r²SCAN gives Li7BeB (P-6m2) a calculated electronic band gap of 0.00 eV.
r²SCAN gives orthorhombic Au₂O₃ (#43) an electronic contribution to the dielectric constant of 7.95, a lowest optical phonon frequency at Γ of 91 1/cm, a frequency of the highest optical mode at the Γ point (LO–TO splitting included) of 657 1/cm and an average polar-mode frequency ⟨ω⟩ of 416 1/cm.
Boltzmann equation in PET-MAD, on a structure that the potential relaxed and DFT didn't predicts that wurtz-stannite Li₂CdGeS₄ (temperature: 300) has a mean LTC at 300 K (phonon Boltzmann equation, machine-learned force field) of 5.05 W m-1 K-1, a highest principal lattice thermal conductivity at 300 K from the Peierls–Boltzmann equation with a machine-learned force field of 6.18 W m-1 K-1, a lattice contribution to the thermal conductivity at 300 K, minimized over direction (Boltzmann equation, ML interatomic potential) of 3.63 W m-1 K-1, a ratio of maximum to minimum directional lattice thermal conductivity at 300 K from the Boltzmann transport equation with a machine learning interatomic potential of 1.70, a mean phonon thermal conductivity κph at 300 K for isotopically pure material (Boltzmann transport, machine-learned force field) of 5.17 W m-1 K-1 and a mean ratio of phonon linewidth to phonon frequency at 300 K from the Boltzmann equation with MLIP force constants of 1.3 %.
an independent-particle absorption spectrum (r2SCAN, shifted to HSE06's gap) gives chalcopyrite CuGaSe₂ an ion-clamped dielectric constant within the independent-particle approximation (IPA) of 8.16, a long-wavelength birefringence in the independent-particle approximation of 0.010, a n(0) (IPA) of 2.86, a polarization anisotropy of the absorption onset of 0.11 eV and a calculated optical absorption edge minus bandgap of 0.09 eV. In the lab, it shows an electronic permittivity of 7.3 (chalcopyrite, from refractive index squared), a size of the birefringence of 0.007 (ne > no) and a refractive index of 2.74 (single crystal, at 2480 nm).
rev-vdW-DF2 predicts that tetragonal BaPo₂ (#136) has a D_calc of 6.11 g/cc and a DOS at EF of 1.189 per eV per atom.
GGA-PBEsol gives SrCdTl2 (P4/mmm) (wavelength: 532, thickness: 10) a minimum plasma frequency over polarization directions of 6.82 eV, a power reflection coefficient at 532 nm of 77 %, a localised surface plasmon Q factor (−ε1/ε2) for 532 nm light of 1.70, a CIE L* of 91, a redness (a*) of 0.00 and a yellowness (b*) of 5.
r²SCAN gives orthorhombic ScRu₂Si₂ (#57) a volume per atom of 14.6 A^3/atom.
r2SCAN+rVV10 predicts that Cs2Ge2Br3Cl3 (P1) has a volume per atom of 33.8 A^3/atom.
r²SCAN predicts that orthorhombic Na₂PtTe₂ (#36) (gap: own, wavelength: 2000, thickness: 500) has a calculated optical absorption edge minus bandgap of 0.57 eV, a calculated Kane energy at the minimum direct band gap of 0.47 eV, a polarization anisotropy of the absorption onset of 0.06 eV, an absorption coefficient at 2000 nm of 0.00 per μm and a theoretical maximum solar cell efficiency for a film 500 nm thick of 16.7 %.
r²SCAN gives rhombohedral LiB₂O₃F (#146) a D_calc of 2.05 g/cc, an energy above the convex hull of competing phases of 7 meV/atom and a cohesive energy Ec of 6.06 eV per atom.
GGA-PBEsol predicts that hexagonal LaNiAs (#194) has a D_calc of 7.59 g/cc and a DOS at EF of 0.42 per eV per atom.
isotropic Eliashberg theory in PBEsol predicts that ReTc3 (P-6m2) has an isotropic Eliashberg Tc of 8.0 K.
r²SCAN gives orthorhombic Mg₂NF (#51) a magnetization M of 0.00 μ_B/atom.
G0W0 with spin-orbit coupling predicts that rhombohedral Hg₂HfF₆ (#160) has a calculated electronic band gap of 4.38 eV.
HSE gives orthorhombic SnBr₂ (#62) a calculated electronic band gap of 3.40 eV. Measurements on it find a band gap of 3.4 eV.
PBEsol with the coupling to phonons gives LiPd2Si (Fm-3m) an electronic heat capacity coefficient γel of 5.76 mJ/(mol K²).